Simulation summary

* interstitial O in amorphous In-Ga-Zn oxide (In:Ga:Zn = 2:1:2), mean over sites: HSE06 (relaxed in HSE06) (remark: a learned potential made the glass; not checked against measurements, and a related check on crystals missed) trap depth Ec − Et (0/-) 0.31 eV, trap depth Ec − Et (-/2-) 1.21 eV, trap level Et − Ev (0/2-) 1.59 eV, trap level Et − Ev (0/-) 2.06 eV, trap level Et − Ev (-/2-) 1.16 eV
* nitrogen-on-oxygen substitutional defect in InGaZnO₄ (amorphous), former O site (originally 3 × Zn at 1.92/1.95/2.22 Å, 1 × In at 2.09 Å): DD-PBE0 (remark: a learned potential made the glass; not checked against measurements, and a related check on crystals missed; one site in one model) trap depth Ec − Et (+/-) 1.16 eV, trap level Et − Ev (+/-) 2.35 eV
* an interstitial O2 molecule in amorphous In-Ga-Zn oxide (In:Ga:Zn = 5:1:3), at a site beside a void where it rests at charge 0 as a triplet O2 molecule, with O bonded to no metal, and O bonded to In at 2.59 Å: DD-PBE0 (remark: a learned potential made the glass; not checked against measurements, and a related check on crystals missed; one site in one model) trap depth Ec − Et (0/2-) 0.44 eV, trap depth Ec − Et (0/-) 0.73 eV, trap depth Ec − Et (-/2-) 0.15 eV
* F_O in amorphous In-Ga-Zn-O (In:Ga:Zn = 1:3:2), first coordination shell of the O site before defect formation: Ga 1.79 Å, Zn 1.94 Å, Zn 2.10 Å, In 2.41 Å: DD-PBE0 (remark: a learned potential made the glass; not checked against measurements; one site in one model; the ion has left its site, so it's more like an interstitial near a neutral vacancy) trap depth Ec − Et (+/-) 0.13 eV
* interstitial H in amorphous In-Ga-Zn oxide (In:Ga:Zn = 2:2:1), 168-atom sample no. 8: HSE06 (remark: a learned potential made the glass; not checked against measurements; the RPA puts such levels lower in energy) depth of the (+1/-1) level below the conduction band edge with each charge state at its most stable site and only the hydride counted at -1 -0.78 eV, Ec − E(+1/-1), lowest-energy site for each charge state -0.60 eV
* N on O's site in amorphous In-Ga-Zn oxide (In:Ga:Zn = 1:2:1), at an O site originally bonded to Ga at 1.84 Å, Ga at 1.87 Å, Zn at 2.33 Å: r2SCAN (remark: a learned potential made the glass; not checked against measurements, and a related check on crystals missed; a single hole may be bound too weakly; one site in one model) trap depth Ec − Et (+/0) 1.09 eV, trap depth Ec − Et (0/-) 0.39 eV, trap level Et − Ev (+/0) 0.53 eV, trap level Et − Ev (0/-) 1.24 eV
* N_O in amorphous In-Ga-Zn-O (In:Ga:Zn = 4:2:3), first coordination shell of the O site before defect formation: Ga 1.88 Å, Zn 2.05 Å, Zn 2.06 Å, In 2.41 Å: r2SCAN (remark: a learned potential made the glass; not checked against measurements, and a related check on crystals missed; the RPA puts such levels lower in energy; one site in one model) trap depth Ec − Et (+/-) 0.99 eV
* N on O's site in amorphous In-Ga-Zn oxide (In:Ga:Zn = 10:1:1), mean over sites: DD-PBE0 (remark: a learned potential made the glass; not checked against measurements, and a related check on crystals missed) trap depth Ec − Et (+/-) 0.70 eV, trap level Et − Ev (+/-) 2.04 eV
* O-O dimer formed by self-trapped holes (peroxide, defect charge +2) in a-Ga₂O₃, in a few-Å radius around an O site at the VB edge, original nearest neighbors Ga 1.78 Å, Ga 1.92 Å, Ga 1.94 Å: r2SCAN (remark: a learned potential made the glass; not checked against measurements, and a related check on crystals missed; one site in one model) trap depth Ec − Et (2+/0) 2.00 eV, trap level Et − Ev (2+/0) 0.41 eV
* (O₂)_i in amorphous In–Ga–Zn–O (In:Ga:Zn = 2:1:1), at a site beside a void where it rests at charge 0 as a triplet O2 molecule, with O bonded to no metal, and O bonded to Zn at 2.38 Å, In at 2.63 Å: DD-PBE0 (remark: a learned potential made the glass; not checked against measurements, and a related check on crystals missed; one site in one model) trap depth Ec − Et (0/2-) 1.07 eV, trap depth Ec − Et (0/-) 0.94 eV, trap depth Ec − Et (-/2-) 1.21 eV
* interstitial O in non-crystalline In-Ga oxide of metal ratio In:Ga = 1:2, peroxo species when q = 0, r(O–Ga) = 1.91, 1.94 Å and, for the partner atom, r(O′–Ga) = 1.99, 2.03 Å: r2SCAN (remark: a learned potential made the glass; not checked against measurements, and a related check on crystals missed; a single hole may be bound too weakly; one site in one model) trap depth Ec − Et (0/-) 0.61 eV, trap depth Ec − Et (-/2-) 1.09 eV, trap level Et − Ev (0/-) 1.25 eV, trap level Et − Ev (-/2-) 0.78 eV
* chlorine-on-oxygen substitutional defect in In₂O₃ (amorphous), site: O, original coordination: 4 In (2.05, 2.11, 2.20, 2.23 Å): DD-PBE0 (remark: a learned potential made the glass; not checked against measurements; one site in one model; the ion has left its site, so it's more like an interstitial near a neutral vacancy) trap depth Ec − Et (+/-) -0.71 eV
* H interstitial in amorphous In-Ga-Zn-O (In:Ga:Zn = 5:1:6), sample #5, 162 atoms: HSE06 (remark: a learned potential made the glass; not checked against measurements; the RPA puts such levels lower in energy) depth of the (+1/-1) level below the conduction band edge with each charge state at its most stable site and only the hydride counted at -1 -0.84 eV
* an O vacancy in amorphous In-Zn oxide (In:Zn = 2:1), 168-atom sample no. 4: HSE06 (relaxed in HSE06) (remark: a learned potential made the glass; not checked against measurements; the RPA puts such levels lower in energy) Ec − E(+2/0), lowest-energy site for each charge state -0.63 eV
* N dopant at the O site of amorphous Ga-Zn-O with cation ratio Ga:Zn = 5:1, at an O position whose bonds measured 1.90 and 1.92 Å to Ga and 2.01 and 2.12 Å to Zn before the defect was created: DD-PBE0 (remark: a learned potential made the glass; not checked against measurements, and a related check on crystals missed; one site in one model) trap depth Ec − Et (+/-) 2.11 eV, trap level Et − Ev (+/-) 2.58 eV
* N_O in amorphous In-Ga-Zn-O (In:Ga:Zn = 1:1:2), on the oxygen site formerly bound to zinc at 1.98 and 2.13 Å and to indium at 2.11 and 2.21 Å: HSE06 (relaxed in HSE06) (remark: a learned potential made the glass; not checked against measurements, and a related check on crystals missed; the RPA puts such levels lower in energy; one site in one model) trap depth Ec − Et (+/-) 0.90 eV